| crystal | system | method | kinetic energy of the N along the normal (at 4.89 fs) [eV] | kinetic energy of the N along the normal (at 10.14 fs) [eV] | kinetic energy of the N along the normal (at 14.96 fs) [eV] | kinetic energy of the N along the normal (at 21.94 fs) [eV] | kinetic energy of the N along the normal (at 30.68 fs) [eV] | kinetic energy of the N along the normal (at 42.5 fs) [eV] |
|---|---|---|---|---|---|---|---|---|
| bare GaN(10-10) | recoil ejection of N from the surface, kick along the outward normal to the N atom, which has 4 N-Ga bonds to the surface and lies 0.91 Å below the highest atom, 0.99 nm² cell at 0 K, one trajectory after a recoil of 9.16 eV | r2SCAN molecular dynamics | 8.21 | 6.83 | 5.23 | 3.36 | 2.02 | 0.94 |